| Compound | System | Theory | Remark | Result |
|---|---|---|---|---|
| α-cristobalite SiO2(101) with 4.9 single silanols per nm² | etch step (*NH)Si(CH3)3 + HF(g) → *NH2 + SiF(CH3)3(g) (HF breaking the last Si-N back bond), 1.63 nm² cell | HSE06-D3(BJ)//r2SCAN+rVV10 | - | computed thin-slab bandgap (before the etch step, surface states included) 6.24 eV; highest occupied orbital energy of the initial slab on the absolute vacuum scale -7.46 eV; E_LUMO − E_vac of the slab before reaction -1.22 eV; computed electronic band gap of the thin slab model at the end of the step, including surface states, with any evolved gas removed 6.97 eV; E_HOMO of the reacted slab (E_vac = 0, any gas product removed) -8.26 eV; E_LUMO − E_vac of the slab (after the step, any gaseous product desorbed) -1.29 eV |
| H/Ge(111) at a coverage of one H on every top-layer Ge atom | etch step (*Ge)GeH2Cl → *GeH + GeHCl(g) (GeHCl leaving), simulation cell of 1.25 nm² | HSE06-D3(BJ)//r2SCAN+rVV10 | its k-points omit Γ, so the gap may be too wide; the saddle covers only part of the step | computed gap between the highest occupied and lowest unoccupied levels of the thin slab at the TS, including surface states 1.81 eV |
| Si0.5Ge0.5(100)-(2×1), with one H on each dimer atom | etch step (*Ge)2(*SiH)Ge• + CH2F2(g) → (*Ge)2(*SiH)GeF + CH2F(g) (the dangling bond taking F from CH2F2), 1.22 nm² cell | HSE06-D3(BJ)//r2SCAN+rVV10 | its k-points omit Γ, so the gap may be too wide; one random arrangement of the alloy | computed thin-slab bandgap (before the etch step, surface states included) 1.24 eV; highest occupied orbital energy of the initial slab on the absolute vacuum scale -5.15 eV; E_LUMO − E_vac of the slab before reaction -3.92 eV; computed gap between the highest occupied and lowest unoccupied levels of the thin slab at the TS, including surface states 0.98 eV; computed electronic band gap of the thin slab model at the end of the step, including surface states, with any evolved gas removed 2.04 eV; E_HOMO of the reacted slab (E_vac = 0, any gas product removed) -5.60 eV |
| non-crystalline Si2N2O with functional groups at areal densities of 1.7 nm⁻² (NH2), 3.4 nm⁻² (OH) and 3.4 nm⁻² (NH) | etch step (*NH)(*O)Si(OH)2 + H2O(g) → (*O)Si(OH)3 + *NH2 (H2O breaking the Si-N back bond; once the site has reacted with 1 H2O), reaction site: Si, initial bonds to O: 1.62, 1.63 and 1.66 Å, to N: 1.71 Å, bond broken: 1.71 Å, cell area: 1.18 nm² | HSE06-D3(BJ)//r2SCAN+rVV10 | its edge-sharing tetrahedra may be unusually reactive; one patch of a glass that a learned potential made; one site of one small amorphous model; the surface is metastable, as it has a lower form | computed thin-slab band gap including surface states with the products adsorbed 5.17 eV |
| Si(100)-2×1 with the dangling bond of every dimer atom saturated by one H | etch step (*Si)2(*SiH)Si• + XeF2(g) → (*Si)2(*SiH)SiF + XeF(g) (the dangling bond taking F from XeF2), simulation cell of 1.18 nm² | HSE06-D3(BJ)//r2SCAN+rVV10 | its k-points omit Γ, so the gap may be too wide | computed thin-slab bandgap (before the etch step, surface states included) 1.47 eV; highest occupied orbital energy of the initial slab on the absolute vacuum scale -5.29 eV; E_LUMO − E_vac of the slab before reaction -3.82 eV |
| β-Si3N4(0001) with 6.0 NH2 and 6.0 NH per nm² | reaction N-AlMe(OiPr)* + N2H4 → N-Al(OiPr)(NHNH2)* + CH4 (co-reactant's ligand exchange; following N-H* + AlMe2(OiPr) → N-AlMe(OiPr)* + CH4; the grafted Al is bonded to one N and two NH2 of the surface), 1.50 nm² cell | HSE06-D3(BJ)//r2SCAN+rVV10 | - | computed electronic gap of the thin slab model with its surface states prior to the reaction step 4.31 eV; top of the slab's occupied states referenced to vacuum before the step -5.18 eV; vacuum-referenced LUMO level of the slab prior to the reaction -0.87 eV; computed gap between the highest occupied and lowest unoccupied levels of the reacted thin slab (surface states included, any gaseous product removed) 4.15 eV; post-reaction HOMO level of the slab relative to E_vac (any gaseous by-product removed) -4.86 eV; vacuum-referenced LUMO level of the slab after the step and desorption of any gaseous product -0.71 eV |